Q: What does PET-OMat-S (machine-learned potential) give for Ga2Pt4VZr (P-6m2, #187) ((1+1) SL)?
A: The modulus of rigidity (Hill average) is 45.25 GPa, the E_Hill is 125.0 GPa, the maximum zone-centre phonon frequency ω_max of the modelled cell is 221.8 1/cm, the νH is 0.382, the vL (polycrystal) is 4.246 km s⁻¹ and the vt (polycrystal) is 1.858 km s⁻¹.

Q: What does HSE06 give for Ir2CoSi2 (P-3m1, #164)?
A: The formation energy is -0.64 eV atom⁻¹.

Q: What does r²SCAN give for ordered Hf2Zr0.5Ti0.5N (Cmmm, #65) ((1+1) SL)?
A: The formation energy is -0.97 eV atom⁻¹.

Task: estimate the HSE06 result for SnBaN2 (I-42d, #122).
Answer: unit cell dimension a 6.088 Å, c lattice constant 7.948 Å, density 6.404 g cm⁻³, average nearest-neighbor distance 2.239 Å and mean Ba–neighbor distance (4 nearest neighbors) 2.739 Å

Task: estimate the LAK result for Co2HfSi2 (I4/mmm).
Answer: theoretical energy band gap 0.00 eV

Q: What does r²SCAN+D3(BJ) give for ZnMg2As2 (P3m1, #156)?
A: The theoretical energy band gap is 0.97 eV.

Q: What does HSE06 give for Ga2BeTe4 (I-4, #82)?
A: The theoretical energy band gap is 1.62 eV.

Task: estimate the HSE06 result for SnTi3 (Pm-3m, #221) (remark: doubtful: it includes the strain energy of another functional's geometry).
Answer: formation energy -0.28 eV atom⁻¹

Task: estimate the r²SCAN result for ordered YSn0.5Ge0.5 (Amm2, #38) ((1+1) SL).
Answer: mean Ge–neighbor distance (9 nearest neighbors) 3.075 Å

Task: estimate the LDA (VWN) result for Mo2CoNi (I4/mmm).
Answer: D(E) averaged from about 0.4 eV below to about 0.4 eV above EF 0.968 states/eV per atom and largest atomic spin magnetic moment 0.000 Bohr magnetons

Q: What does SG4 give for MgGeSbAs (I212121, #24) ((3+3) SL)?
A: The harmonic average of the effective mass of holes over crystal directions is 0.090 m_0.

Task: estimate the PBEsol result for ordered PdAl0.5Ga0.5 (P4/mmm, #123) ((2+2) SL).
Answer: formation energy -0.75 eV atom⁻¹

Task: estimate the PBEsol+DMFT result for Mg2CrMoN4 (P-3m1) (2 + 2 superlattice).
Answer: theoretical energy band gap 0.00 eV

Task: estimate the SCAN result for Pd2AgZn (P4/mmm).
Answer: formation energy -0.37 eV atom⁻¹

Task: estimate the BLYP result for AlScCu2O4 (R-3m, #166) ((1+1) SL).
Answer: theoretical energy band gap 1.80 eV

Task: estimate the PBEsol result for Fe2B (I4/mcm).
Answer: density 7.869 g cm⁻³, average nearest-neighbor distance 2.115 Å, unit cell dimension a 4.987 Å, c lattice constant 4.158 Å and mean Fe–neighbor distance (15 nearest neighbors) 2.453 Å
In the lab, Fe2B (I4/mcm) shows a density of 7.3 g/cm³ (tetragonal) and a = 5.078, c = 4.249 Å (tetragonal).